Q: What does B2GP-PLYP-D3(BJ)//ωB97X-D3(BJ) give for the gas-phase dissociative ionization e⁻ + BF2(NH2) → BF(NH2) + F⁺ + 2 e⁻ (remark: not checked against measurements)?
A: The 0 K thermochemical threshold energy is 24.62 eV.

Task: estimate the CCSD(T)//ωB97X-D3(BJ) result for ion-pair production in the gas phase (e + MnCl(CO)₂ → Mn(CO)₂⁺ + Cl⁻ + e) (remark: not checked against measurements).
Answer: 0 K thermochemical threshold energy 7.27 eV

Q: What does r2SCAN-D4//ωB97X-D3(BJ) give for the gas-phase dissociative ionization e⁻ + GeHMe3 → GeHMe2⁺ + CH3 + 2 e⁻ (remark: not checked against measurements)?
A: The 0 K thermochemical threshold energy is 9.98 eV.

Q: What does r2SCAN-D4//ωB97X-D3(BJ) give for gas-phase negative ion formation via e⁻ + TaO₂I → TaOI⁻ + O (remark: not checked against measurements)?
A: The 0 K thermochemical threshold energy is 5.25 eV.

Q: What does r2SCAN-D4//ωB97X-D3(BJ) give for the gas-phase dissociative ionization e⁻ + Ir(NMe2)2 → Ir(NMe2)⁺ + NMe2 + 2 e⁻ (remark: not checked against measurements; a ground state's spin is unsure)?
A: The 0 K thermochemical threshold energy is 10.65 eV.

Q: What does ωB97M-V//ωB97X-D3(BJ) give for the gas-phase dissociative electron attachment e⁻ + SnCl2(OEt) → SnCl2⁻ + OEt (remark: not checked against measurements; a structure keeps a stray imaginary mode)?
A: The 0 K thermochemical threshold energy is -0.32 eV.

Q: What does r2SCAN-D4//ωB97X-D3(BJ) give for the gas-phase dipolar dissociation e⁻ + Cu(OH) → Cu⁺ + OH⁻ + e⁻ (remark: not checked against measurements)?
A: The 0 K thermochemical threshold energy is 9.81 eV.

Task: estimate the PBE0-D3(BJ)//ωB97X-D3(BJ) result for the gas-phase ion-pair formation e⁻ + Ru(MeCp)(NH2) → Ru(NH2)⁺ + MeCp⁻ + e⁻ (remark: not checked against measurements).
Answer: 0 K thermochemical threshold energy 10.03 eV

Task: estimate the PBE0-D3(BJ)//ωB97X-D3(BJ) result for ion-pair production in the gas phase (e + AsOCl → AsCl⁺ + O⁻ + e) (remark: not checked against measurements).
Answer: 0 K thermochemical threshold energy 12.61 eV

Task: estimate the ωB97M-V//ωB97X-D3(BJ) result for dissociative electron capture by gaseous C₂F₅I to give CF₂ICF₂ + F⁻ (parent molecule: pentafluoroiodoethane) (remark: not checked against measurements).
Answer: 0 K thermochemical threshold energy 1.93 eV

Task: estimate the B2GP-PLYP-D3(BJ)//ωB97X-D3(BJ) result for the process MnOBr(g) + e⁻ → MnBr(g) + O⁺(g) + 2e⁻ (remark: not checked against measurements).
Answer: 0 K thermochemical threshold energy 17.41 eV

Q: What does ωB97M-V//ωB97X-D3(BJ) give for the gas-phase dissociative ionization e⁻ + Hf(OtBu)3 → Hf(OtBu)2 + OtBu⁺ (rearranged) + 2 e⁻ (remark: not checked against measurements)?
A: The 0 K thermochemical threshold energy is 10.71 eV.

Task: estimate the PBE0-D3(BJ)//ωB97X-D3(BJ) result for the process TaH₄(g) + e⁻ → TaH₃(g) + H⁺(g) + 2e⁻ (remark: not checked against measurements).
Answer: 0 K thermochemical threshold energy 16.54 eV

Task: estimate the r2SCAN-D4//ωB97X-D3(BJ) result for ion-pair production in the gas phase (e + CoCl(NH₂) → Co(NH₂)⁺ + Cl⁻ + e) (remark: not checked against measurements; an electronic state is unsure).
Answer: 0 K thermochemical threshold energy 8.28 eV

Q: What does r2SCAN-D4//ωB97X-D3(BJ) give for the gas-phase dissociative electron attachment e⁻ + Nb(NMe2)5 → Nb(NMe2)4 + NMe2⁻ (remark: not checked against measurements)?
A: The 0 K thermochemical threshold energy is 1.72 eV.

Q: What does B2GP-PLYP-D3(BJ)//ωB97X-D3(BJ) give for the gas-phase dissociative electron attachment e⁻ + Hf(OMe)4(OH2) → Hf(OMe)3(OH2)⁻ (as loosely held pieces) + OCH3 (remark: not checked against measurements)?
A: The 0 K thermochemical threshold energy is 4.85 eV.

Task: estimate the PBE0-D3(BJ)//ωB97X-D3(BJ) result for the gas-phase dissociative electron attachment e⁻ + In(SiH3) → In + SiH3⁻ (remark: not checked against measurements).
Answer: 0 K thermochemical threshold energy 0.71 eV

Q: What does PBE0-D3(BJ)//ωB97X-D3(BJ) give for the gas-phase dipolar dissociation e⁻ + GaF₂(NH₂) → GaF₂⁻ + NH₂⁺ + e⁻ (remark: not checked against measurements)?
A: The 0 K thermochemical threshold energy is 11.88 eV.

Q: What does B2GP-PLYP-D3(BJ)//ωB97X-D3(BJ) give for the gas-phase dissociative ionization e⁻ + InMe2(NH3) → InMe2⁺ + NH3 + 2 e⁻ (remark: not checked against measurements)?
A: The 0 K thermochemical threshold energy is 6.27 eV.

Task: estimate the r2SCAN-D4//ωB97X-D3(BJ) result for loss of neutral NH₃ on electron ionization of gas-phase In(NH₃) to leave In⁺ and 2 free electrons (remark: not checked against measurements).
Answer: 0 K thermochemical threshold energy 6.23 eV

Q: What does PBE0-D3(BJ)//ωB97X-D3(BJ) give for the gas-phase dissociative electron attachment e⁻ + BiBr → Bi⁻ + Br (remark: not checked against measurements)?
A: The 0 K thermochemical threshold energy is 1.61 eV.

Task: estimate the PBE0-D3(BJ)//ωB97X-D3(BJ) result for dissociative electron capture by gaseous SbH₂I to give SbHI + H⁻ (remark: not checked against measurements).
Answer: 0 K thermochemical threshold energy 1.99 eV

Task: estimate the ωB97M-V//ωB97X-D3(BJ) result for the gas-phase ion-pair formation e⁻ + GeHMeCl2 → GeMeCl2⁺ + H⁻ + e⁻ (remark: not checked against measurements).
Answer: 0 K thermochemical threshold energy 10.27 eV

Q: What does PBE0-D3(BJ)//ωB97X-D3(BJ) give for the gas-phase dissociative electron attachment e⁻ + HfCpCl2 → HfCpCl + Cl⁻ (remark: not checked against measurements; a ground state's spin is unsure)?
A: The 0 K thermochemical threshold energy is 1.72 eV.

Task: estimate the PBE0-D3(BJ)//ωB97X-D3(BJ) result for gas-phase negative ion formation via e⁻ + PHCl₂ → PHCl⁻ + Cl (remark: not checked against measurements).
Answer: 0 K thermochemical threshold energy 1.97 eV

Q: What does ωB97M-V//ωB97X-D3(BJ) give for the gas-phase dissociative electron attachment e⁻ + SeMe(SH) → SeMe + SH⁻ (remark: not checked against measurements)?
A: The 0 K thermochemical threshold energy is 0.10 eV.

Task: estimate the ωB97M-V//ωB97X-D3(BJ) result for the gas-phase ion-pair formation e⁻ + GeH2Cl2 → GeH2Cl⁺ + Cl⁻ + e⁻ (remark: not checked against measurements).
Answer: 0 K thermochemical threshold energy 8.42 eV

Task: estimate the ωB97M-V//ωB97X-D3(BJ) result for the gas-phase dissociative electron attachment e⁻ + GeHMe2Cl → GeMe2Cl⁻ + H (remark: not checked against measurements).
Answer: 0 K thermochemical threshold energy 1.46 eV

Task: estimate the B2GP-PLYP-D3(BJ)//ωB97X-D3(BJ) result for the reaction BF₃(thf)(g) + e⁻ → BF₃⁻(g) + THF(g) (thf: tetrahydrofuran) (remark: not checked against measurements).
Answer: 0 K thermochemical threshold energy 1.30 eV

Q: What does r2SCAN-D4//ωB97X-D3(BJ) give for the gas-phase dissociative ionization e⁻ + GaHMe → GaMe⁺ + H + 2 e⁻ (remark: not checked against measurements)?
A: The 0 K thermochemical threshold energy is 9.48 eV.

Q: What does r2SCAN-D4//ωB97X-D3(BJ) give for electron ionization of gaseous IrH with loss of a neutral hydrogen atom to leave Ir⁺ + 2e⁻ (remark: not checked against measurements; includes a large, rough spin-orbit shift; a ground state's spin is unsure)?
A: The 0 K thermochemical threshold energy is 11.97 eV.

Q: What does B2GP-PLYP-D3(BJ)//ωB97X-D3(BJ) give for ion-pair production in the gas phase (e + TaClBr₄ → TaClBr₃⁺ + Br⁻ + e) (remark: not checked against measurements)?
A: The 0 K thermochemical threshold energy is 6.61 eV.